TaTi2NbO8 (Pmmm)
functional: HSE06
magnetic moment per atom: 0.17 Bohr magnetons per atom

In2Sc2Cd2O7N (Cm), close pair
functional: MACE-MPA-0+D3(BJ) (machine-learned potential)
defect–defect interaction energy (negative if attractive): -0.855 eV

Ru2GeSi (P21)
functional: PBE
unit cell dimension a: 4.806 angstrom
unit-cell parameter b: 4.815 angstrom
unit-cell edge length c: 4.825 angstrom
volumetric mass density: 9.008 g/cc
mean NN distance: 2.428 angstrom
β (conventional cell): 91.03 degrees

ZnBe3Te4 (R3m), substitutional aluminum impurity at the beryllium site (AlBe) (site 1 of 3), 1 in 12
functional: PBEsol
unit cell dimension a: 4.084 angstrom
unit-cell edge length c: 39.83 angstrom
mean dopant-site bond length (CN = 4): 2.634 angstrom
volume change per atom: 1.785 %